DFT results

| Crystal | Space group | Theory | Result |
|---|---|---|---|
| AuGaO2 | P42/mmc | DFT-HSE06 | calculated direct gap Eg^dir 2.86 eV; calculated band gap in the presence of spin-orbit coupling 1.04 eV |
| Ti9N7 | C2/m | DFT-r2SCAN | ΔHf -1.8 eV/atom |